Calculated properties

tetragonal BeZnS2 (space group P-4m2); DFT (PBEsol); longitudinal speed of sound in a polycrystal 6.580 km/s; transverse speed of sound in a polycrystal 3.667 km/s; elastic Debye temperature 476.5 K